Calculated properties

In₈N₇Sb (P4̄m2, no. 115)
functional: GFN1-xTB (tight binding)
lowest optical phonon at the zone centre (negative if imaginary): 24.48 cm⁻¹

Ni₅Cu₄In₂Sb (P3m1, no. 156)
functional: MACE-MPA-0 (machine-learned potential)
lowest optical phonon at the zone centre (negative if imaginary): 33.25 cm⁻¹

AuNi4 (Immm)
functional: EAM (force field)
lowest optical phonon at the zone centre (negative if imaginary): 76.94 cm⁻¹

CoTiN₂ (P3m1, no. 156)
functional: DFT (PBEsol)
lowest optical phonon at the zone centre (negative if imaginary): 152.0 cm⁻¹

Hg₃BeS₂Se₂ (Cmm2, no. 35)
functional: PET-MAD-S 1.6 (machine-learned potential)
lowest optical phonon at the zone centre (negative if imaginary): 19.88 cm⁻¹

MgMoIr₂ (P4/mmm, no. 123)
functional: PET-MAD-S 1.6 (machine-learned potential)
lowest optical phonon at the zone centre (negative if imaginary): 108.3 cm⁻¹

ordered Cd₀.₄Hg₀.₆Te (R3m, no. 160)
functional: Stillinger-Weber (force field)
lowest optical phonon at the zone centre (negative if imaginary): 23.64 cm⁻¹

hcp Cd, at 3 GPa
functional: optB88-vdW
lowest optical phonon at the zone centre (negative if imaginary): 48.97 cm⁻¹

SrPtCuZn (R3m)
functional: DFT (PBEsol)
lowest optical phonon at the zone centre (negative if imaginary): 69.66 cm⁻¹

ordered Cd₀.₅Hg₀.₅S₀.₅Te₀.₅ (P3m1, no. 156)
functional: r2SCAN meta-GGA
lowest optical phonon at the zone centre (negative if imaginary): 24.56 cm⁻¹

Pb₂AuCuS₂F₂ (P4̄m2, no. 115)
functional: SevenNet-0 (machine-learned potential)
lowest optical phonon at the zone centre (negative if imaginary): -139.6 cm⁻¹

Au₂CdSiS₂Se₂ (Fmm2, no. 42)
functional: DFT (PBEsol)
lowest optical phonon at the zone centre (negative if imaginary): -35.59 cm⁻¹